DFT results

compound & space group & system & theory & remark & result \\
\hline
Ti4CN3 & P4/mmm & (110) surface, 4.3 Å film & PET-OMat-S (machine-learned potential) & - & γ_surf 1.4 J m⁻² \\
ScAlO3 & R3c & - & PBE & doubtful: it includes the strain energy of another functional's geometry & E_form -3.3 eV per atom \\
Ca3SiO & #74 & neutral Si vacancy (VSi), calculated in a cell of 30 atoms & PBEsol & - & mean outward relaxation of the nearest neighbours around the defect 0.063 Å; largest displacement magnitude among host-lattice atoms 0.261 Å \\
GaFe3O6 & R3 & - & PBE & doubtful: it includes the strain energy of another functional's geometry & E_form -1.2 eV per atom \\